Computed values

We ran PET-OMAD-S+D3(BJ) (machine-learned potential) on a sheet of Bi2Te2S in R-3m (2 layers) and found that its cleaving energy is 0.67 J m⁻². We ran vdW-DF-cx on an atomically thin sheet of Ge1 Se6 Sn2 in C2/m (1 layer) and found that its ionisation energy is 5.88 eV. When a rock-salt lead selenide(001) slab (15.4 Å film) is calculated with revPBE (remark: doubtful: it includes the strain energy of another functional's geometry), the surface formation energy is 0.13 J m⁻². When an As1 In3 Sb2(010) slab in Imm2 (13.5 Å film) is calculated with PBEsol, the calculated Eg^dir is 0.301 eV. When the (001) face of hafnium titanium carbide Hf2TiC3 in Immm (19.1 Å film) is calculated with PBEsol, the density of states within about 0.2 eV of the Fermi energy is 0.251 states/eV per atom. Experimentally, TiO2 (phase not stated) has a formation enthalpy of -944.7 kJ/mol (298 K). When TiO2 in P6222 is calculated with revPBE, the enthalpy of formation is -2.90 eV per atom. We ran PBEsol on C1 Si3 in P3m1 and found that its density of states within about 0.4 eV of the Fermi energy is 0.235 states/eV per atom. When Pt2GeSi in Pm is calculated with WC, the density of states within about 0.4 eV of the Fermi energy is 0.271 states/eV per atom. We ran PBE on a Co1 Ge1 Ni1 Si1(110) slab in Pmm2 (6.7 Å film) and found that its density of states within about 0.2 eV of the Fermi energy is 0.702 states/eV per atom. When a Ga atom occupying a Zn lattice site (site 2 of 4) in Mg2 S3 Se3 Zn4 in P3m1 (1 in 12) is calculated with PBEsol0, the calculated max. energy gap near EF is 1.732 eV and the calculated energy gap between occupied and unoccupied states is 0.000 eV. We ran HSE06@PBE on an atomically thin sheet of lead oxalate in P-1 (2 layers) and found that its calculated energy gap is 4.35 eV. We ran PBE+D3(BJ) on a rock-salt barium sulfide(110) slab (11.4 Å film) (remark: doubtful: it includes the strain energy of another functional's geometry) and found that its surface formation energy is 0.87 J m⁻². We ran r2SCAN on the platinum germanide Pt3Ge2 in Cmcm (remark: doubtful: it includes the strain energy of another functional's geometry) and found that its enthalpy of formation is -0.44 eV per atom. When the zirconium titanium silicide ZrTi3Si4 in Pm is calculated with PBE, the density of states within about 0.4 eV of the Fermi energy is 0.383 states/eV per atom. We ran PET-OMat-S (machine-learned potential) on a neutral Mg-on-Zn antisite in MgZn3O4 in P-43m (32-atom cell, from the pure elements) and found that its E_f is -2.36 eV. When the (001) surface of RuIn3 in P42/mnm (10.8 Å film) is calculated with HSEsol, the work function is 4.40 eV. We ran PBE+D3 on the (001) face of Zn-Al compound ZnAl2 in Immm (16.9 Å film) (remark: doubtful: it includes the strain energy of another functional's geometry) and found that its surface formation energy is 1.26 J m⁻². When S1 Se3 Sn2 in Pc is calculated with PET-MAD-S 1.6+D3(BJ) (machine-learned potential), the enthalpy of formation is -0.47 eV per atom. We ran r2SCAN on an In atom occupying a Ge lattice site in Ge1 O6 Si2 in C2 (1 in 4) and found that its total spin moment per cell is 1 μ_B and its maximum local spin moment is 0.140 μ_B. We ran revPBE+D3 on a Br1 Cl2 I1 Sr2(11-20) slab in R3m (4.8 Å film) and found that its surface formation energy is 0.35 J m⁻². We ran PBE on a neutral Si vacancy (next to 3 Si and 1 Sn) in SnSi3 in R3m (28-atom cell, Sn-rich) (remark: doubtful: it includes the strain energy of another functional's geometry) and found that its E_f is 1.22 eV. We ran PBE on a MoAlB MAB phase(001) slab (10.8 Å film) and found that its density of states within about 0.2 eV of the Fermi energy is 0.413 states/eV per atom. When WN (δ, WC-type, P-6m2) is measured, the formation enthalpy is -24.5 kJ/mol (298 K). We ran PBE on tungsten mononitride in P6_3mc and found that its enthalpy of formation is -0.26 eV per atom. When the (010) surface of GaAlAsP in Cm (17.7 Å film) is calculated with PBE, the calculated energy gap is 1.04 eV. Measurements on TaC (phase not stated) find a mean surface energy of 1.29 J/m² (1373 K). We ran LDA on a rock-salt tantalum carbide(110) slab in Fm-3m (6.3 Å film) (remark: doubtful: it includes the strain energy of another functional's geometry) and found that its surface formation energy is 3.96 J m⁻². We ran PBE on the Mg-Ag compound MgAg2 in C2/m and found that its density of states within about 0.4 eV of the Fermi energy is 0.306 states/eV per atom. We ran r2SCAN on Hf substituting for Ti (site 2 of 2) in WTi3C4 in R-3m (1 in 12) and found that its cell length a is 3.075 Å, its c lattice constant is 30.23 Å, its average of the 6 shortest interatomic distances from the doping site is 2.226 Å and its volume change per atom is 1.479 %. We ran HSE06@PBE on vacancy-ordered double perovskite Rb2PtCl6 in Fm-3m and found that its calculated energy gap is 3.25 eV. We ran PBE on the (010) face of tantalum niobium oxide TaNbO5 in P2_1/m (3.8 Å film) (remark: doubtful: it includes the strain energy of another functional's geometry) and found that its surface formation energy is 0.50 J m⁻². We ran PBEsol on Cd2 S1 Te1 in P-4m2 and found that its atomic volume is 29.2 Å^3/atom. When Ge1 Hf1 O8 Si1 Zr1 in I-4m2 is calculated with LDA, the me* is 1.32 m_0. We ran PBEsol on a Ca1 Cd1 O8 S2(010) slab in Amm2 (10.4 Å film) and found that its calculated energy gap is 3.62 eV.